Simulation summary

[rev-vdW-DF2] HfH(NH)(ads) on HfN(100) with Hf/N termination: N–H bond distance in the adsorbate = 1.02 Å
[r²SCAN molecular dynamics] initially clean TiN(100) in which N is replaced by 3 Cl, 2.8 per square nanometre, recoil ejection of N from the surface, 0.71 nm² slab at 0 K, N launched at 11.79 eV along the outward normal from 2.65 Å below the top atom, 4 bonds to substrate Ti, single run: max. N restoring force = 6.28 eV/Å, upward displacement of the N atom at maximum force = 1.16 Å, zenith angle of the direction of travel as the ejected N clears the surface = 14 °, in-plane Ek of the N recoil as it escapes the surface = 0.06 eV, kinetic energy in the slab upon escape of the nitrogen atom = 1.20 eV, largest displacement of any substrate atom when the nitrogen atom breaks free of the surface = 0.61 Å
[DFT-HSE06] near-interfacial silicon vacancy in a SiO₂/Si₀.₇₅Ge₀.₂₅ heterostructure ((110) orientation, Si₀.₇₅Ge₀.₂₅ strained in plane to match silicon), at a depth of 2.9 Å in the Si₀.₇₅Ge₀.₂₅ from interface 1 (remark: one site in one model; a metastable level; the carrier is trapped on other atoms nearby; this method missed its lab check): trap energy ET − EV for the -1/-2 transition, with respect to the Si₀.₇₅Ge₀.₂₅ valence band = 0.70 eV
[LAK on r²SCAN geometries] amorphous In-Zn mixed oxide with a molar In-to-Zn ratio of 1:5, Zn atom (bonded to 4 O; to 5 O without the defect; 2.29 Å from the defect) at interstitial H (charge -1; as a hydroxyl; nearest metals Zn at 2.3 Å, Zn at 2.3 Å, Zn at 2.5 Å, Zn at 2.5 Å and In at 2.6 Å) (remark: such values missed their lab check; a learned potential made the glass; it may ionize in a larger cell; metals trap two of the electrons, and in HSE06 such forms are almost never as stable as charge +1; the sign means little, as η is near 1): C_Q (e²qQ/h) of ⁶⁷Zn = -21.4 MHz
[r²SCAN ΔSCF on r²SCAN+rVV10 geometries] (-111)-oriented monoclinic HfO₂ with a hydroxylated surface holding 2.3 terminal OH, 2.3 bridged OH and 2.3 H₂O per square nanometre, Si atom (in C4H13N2Si; bonded to H and 2 N, and to O of the surface) of the adsorbed product of the step O-H* + SiH(NMe2)3 → O-SiH(NMe2)2* + HNMe2, θ = 0.76 nm⁻² (remark: not checked against measurements; the product may have lower forms): Si 2p3/2 CLS vs. Si bonded to H and 3 N in gas-phase SiH(NMe2)3 = -0.19 eV, initial-state part of the Si 2p3/2 shift (relative to Si bonded to H and 3 N in gaseous SiH(NMe2)3) = 0.79 eV, final-state (screening) part of the Si 2p3/2 shift (relative to Si bonded to H and 3 N in gaseous SiH(NMe2)3) = -0.98 eV
[DFT-r2SCAN] amorphous In-Zn oxide (In:Zn = 2:1), Zn atom (bonded to 4 O; 4.00 Å from the defect) at an O vacancy (charge 0; the missing O was bonded to 4 In; nearest metals In at 1.4 Å, In at 2.0 Å, In at 2.4 Å, In at 2.8 Å and Zn at 3.7 Å) (remark: not checked against measurements; a learned potential made the glass; with the core hole its sign may differ): Zn 1s binding energy shift in the initial-state approximation, relative to the Zn mean in the pristine film = -0.08 eV, initial-state Zn 1s core-level shift (CLS) from the same atom's binding energy in the pristine structure = 0.14 eV
[DD-PBE0 on HSE06 geometries] 4H-silicon carbide, (S(C)–V(Si)) defect complex, 4H polytype, charge -1, spin 1/2, on the hexagonal site of C and the quasi-cubic site of Si, about C1 symmetry, nucleus: S with 3 Si at 2.16 to 2.18 Å, part of the defect, 3.02 Å from the atom with the most spin: ³³S quadrupolar coupling constant CQ = 12.0 MHz, Voronoi atomic spin population ρ = 0.021 electrons
[HISS] near-interfacial O_i defect in an a-La₂O₃/a-SiO₂ stack, 4.4 Å into the amorphous La2O3 from interface 1, bonded to 2 La + 1 Si at charge +2, bonded to 2 La + 1 Si at charge -2, Fermi level at the VBM of amorphous La2O3, against O2 molecules (remark: one site in one model; the defect moves or rebonds away from this site; its depth differs with its charge; not checked against measurements): formation energy (q = +2) = -3.86 eV
[r²SCAN ΔSCF on HSE06 geometries] pseudomorphic Si0.5Ge0.5 on Si(001), Ge atom (bonded to 4 Si at 2.39 to 2.40 Å; 3.8 Å from the defect's centre; 0.7 Å into the Si0.5Ge0.5 from the interface) at a Si vacancy (charge -1; spin moment 1 μB; 3.5 Å into the Si0.5Ge0.5 from the interface) in a stack (remark: atoms' shifts narrowly missed their lab check; one small model of the interface; the mean of any spin-split line): Ge 2p core-level shift relative to the same atom in the defect-free structure = -0.41 eV
[PBEsol on HSE06 geometries] rutile (titania), (Al(Ti)–Ga(Ti)) defect complex, charge -1, spin 1/2, about C1 symmetry, nucleus: Ti with 6 O at 1.82 to 2.19 Å, 2.19 Å from the atom with the most spin (remark: this charge is never the stable one): isotropic HFCC of titanium-47 = 1.68 MHz, ⁴⁷Ti anisotropic hyperfine coupling b (A∥ = a + 2b) = -0.14 MHz, ⁴⁷Ti quadrupolar coupling constant = -8.35 MHz, Voronoi atomic spin population ρ = -0.017 electrons
[r²SCAN-D4//rev-vdW-DF2] solid Ta(C5H15N2Si)2Cl3 (C5H15N2Si has SMILES CN(C)[N-][Si](C)(C)C), P21/c phase, molecular solid, 8 formula units in each primitive cell (remark: the same calculation in rev-vdW-DF2 missed its lab check on differences between like compounds): electronic sublimation energy (no vibrational corrections) = 120.7 kJ/mol, enthalpy of sublimation at 298 K, estimated as the static sublimation energy minus 2RT = 115.8 kJ/mol, D4 dispersion correction to the static sublimation energy = 74.5 kJ/mol
[rev-vdW-DF2] amorphous SiO₂ with 4.1 OH/nm², band of the C-C stretch of CH2 bonded to C and Si (mixed with the C-C stretch of CH3 bonded to C; one mode per cell) at the reacting site after the step O-H* + Si(nPr)Cl3 → O-Si(nPr)Cl2* + HCl, computational cell 1.5 nm² in area (remark: such values missed their lab check in r2SCAN+rVV10; one small patch, and a learned potential made the glass; the product may have lower forms): harmonic wavenumber = 885 cm^-1
[r²SCAN+rVV10] single Mn adatom at a close-packed step on vicinal Ta(110) (remark: this method missed its lab check on barriers; functionals disagree on its spin; the slab's magnetism may be an artefact): energy barrier for adatom hops across the upper terrace = 0.287 eV, activation energy for adatom hopping along the foot of the step = 0.295 eV, step-edge crossing barrier for a downward hop, referenced to the adatom at the upper edge = 0.864 eV, saddle-point energy for hopping down the step relative to the terrace-diffusion saddle point = 0.645 eV, Ea for step descent by exchange (initial state at the upper step edge) = 0.821 eV, EES (exchange), descent saddle relative to terrace saddle = 0.602 eV
[DFT-r2SCAN] alpha-gallium(III) nitride, (B(Ga)–In(Ga)) defect complex, charge +1, C1 symmetry, local vibrational mode: the 5th highest of 9, mostly of atoms other than the defect's B, in a phonon gap (remark: its lab check passed, but had no case like this): harmonic wavenumber = 490 cm^-1
[RPBE//rev-vdW-DF2] the reaction Mo(C6H6)* → Mo(cyclo[CCHCHCHCHCH])* + H* on Si-terminated Mo5Si3(110): energy barrier for the surface reaction from the adsorbed initial state = 1.81 eV
[RPBE ΔSCF on r²SCAN+rVV10 geometries] bare Cu(111), C atom (in CH3; bonded to 3 H, and to 3 Cu of the surface) of reacted CdMe2 (split into CH3Cd (on Cu) and CH3 (on Cu)), coverage 1.14 per nm² (remark: not checked against measurements; other products may be lower): core-level C 1s binding-energy shift (relative to C bonded to 3 H and Cd in gaseous CdMe2, after adding the adsorbate-free surface's work function) = -1.04 eV